We ran r²SCAN+rVV10 on a full inhibitor layer of pinacolborane (bound by HBpin + H* → BC6H12O2* + H2) on amorphous Si₃N₄ with 4.3 NH₂ and 4.3 NH per 100 Å² of surface (surface cell area 1.16 nm², 1.7 molecules nm⁻²) (remark: one patch of a glass that a learned potential made; the slab has a lower form) and found that its mean B-N bond length to the surface is 1.41 Å, its mean net Bader charge of the largest adsorbed fragment per molecule is 0.75 e and its dipole moment change per cell with respect to the uninhibited surface (positive end outward = positive) is 0.18 e Å.